{"formula": "Ca4CoSe5", "sg": "R-3m", "xc": "MACE-MPA-0 (machine-learned potential)", "ΔE_f [eV atom⁻¹]": -1.54}